Simulation summary

crystal & space group & system & theory & remark & result \\
\hline
Mg$_{4}$ZrN$_{4}$ & P$\bar{1}$, no. 2 & O in an interstitial position & DFT (r2SCAN) & - & relaxation volume of one O interstitial -2.8 Å³; Δμ$_{tot}$ of the cell upon incorporation of a single O atom 0.00 Bohr magnetons \\
Co7Ga3 & C2/m & interstitial O & DFT (r2SCAN) & - & relaxation volume of one O interstitial 11.3 Å³; Δμ$_{tot}$ of the cell upon incorporation of a single O atom 1.56 Bohr magnetons \\
Mo4N3 & Imm2 & interstitial O & DFT (r2SCAN) & with one N atom pushed out of its site & relaxation volume of one O interstitial 7.1 Å³ \\
ScHf$_{3}$N$_{4}$ & Pm$\bar{3}$m, no. 221 & O in an interstitial position & DFT-PBEsol & - & relaxation volume of one O interstitial 11.4 Å³; Δμ$_{tot}$ of the cell upon incorporation of a single O atom 0.00 Bohr magnetons \\